First-principles data

According to rev-vdW-DF2//r²SCAN+rVV10, a neutral O atom on N's site in adsorbate-free GaN(10-10) (slab model with a 1.32 nm² lateral cell) (remark: r2SCAN+rVV10 missed its lab check; the reference has a trapped carrier, so it depends on that one's depth) has a segregation energy from the sixth atomic layer to the top atomic layer (negative if favourable) of -1.64 eV, a segregation energy from the sixth atomic layer to the second atomic layer (negative if favourable) of -0.44 eV and a segregation energy from the sixth atomic layer to the fourth atomic layer (negative if favourable) of -0.16 eV.
At the rev-vdW-DF2//r²SCAN+rVV10 level, a neutral Ge atom on In's site in clean InP(001)-2×4 with mixed dimers (2.77 nm² cell) (remark: r2SCAN+rVV10 missed its lab check) shows a segregation energy from the sixth atomic layer to the top atomic layer (negative if favourable) of -0.39 eV, a segregation energy from the sixth atomic layer to the second atomic layer (a fourfold site next to one cation) (negative if favourable) of -0.48 eV, a segregation energy from the sixth atomic layer to the second atomic layer (a fourfold site next to two cations) (negative if favourable) of -0.61 eV, a segregation energy from the sixth atomic layer to the second atomic layer (a threefold site next to one cation) (negative if favourable) of -0.46 eV and a segregation energy from the sixth atomic layer to the fourth atomic layer (negative if favourable) of -0.33 eV.
According to HSE06-D3(BJ)//r²SCAN+rVV10, a neutral C atom on N's site in adsorbate-free GaN(10-10) at an in-plane lattice strain of +3.0% (slab model with a 1.40 nm² lateral cell) (remark: r2SCAN+rVV10 missed its lab check) has a segregation energy from the sixth atomic layer to the top atomic layer (negative if favourable) of -0.88 eV, a segregation energy from the sixth atomic layer to the second atomic layer (negative if favourable) of -0.65 eV, a segregation energy from the sixth atomic layer to the third atomic layer (negative if favourable) of -0.45 eV and a segregation energy from the sixth atomic layer to the fourth atomic layer (negative if favourable) of 0.12 eV.
At the HSE06-D3(BJ)//r²SCAN+rVV10 level, a neutral Al atom on Si's site in Si(110):Cl (slab model with a 1.25 nm² lateral cell) (remark: r2SCAN+rVV10 missed its lab check; includes the strain of a crowded layer; its electronic state is in doubt) shows a segregation energy from the sixth atomic layer to the top atomic layer (negative if favourable) of -0.54 eV, a segregation energy from the sixth atomic layer to the second atomic layer (negative if favourable) of 0.09 eV, a segregation energy from the sixth atomic layer to the third atomic layer (negative if favourable) of 0.00 eV and a segregation energy from the sixth atomic layer to the fourth atomic layer (negative if favourable) of -0.01 eV.
According to RPBE//r²SCAN+rVV10, a neutral Zn atom on In's site in adsorbate-free InP(110) (slab model with a 1.47 nm² lateral cell) (remark: r2SCAN+rVV10 missed its lab check; may include the trapping of the dopant's carrier) has a segregation energy from the sixth atomic layer to the top atomic layer (negative if favourable) of -0.06 eV, a segregation energy from the sixth atomic layer to the second atomic layer (negative if favourable) of 0.18 eV, a segregation energy from the sixth atomic layer to the third atomic layer (negative if favourable) of 0.01 eV and a segregation energy from the sixth atomic layer to the fourth atomic layer (negative if favourable) of 0.00 eV.
According to ωB97M-V//r²SCAN+rVV10, a neutral Al atom on Ga's site in adsorbate-free GaN(10-10) (slab model with a 1.32 nm² lateral cell) (remark: r2SCAN+rVV10 missed its lab check) has a segregation energy from the sixth atomic layer to the top atomic layer (negative if favourable) of 0.32 eV, a segregation energy from the sixth atomic layer to the second atomic layer (negative if favourable) of -0.10 eV, a segregation energy from the sixth atomic layer to the third atomic layer (negative if favourable) of 0.04 eV and a segregation energy from the sixth atomic layer to the fourth atomic layer (negative if favourable) of 0.00 eV.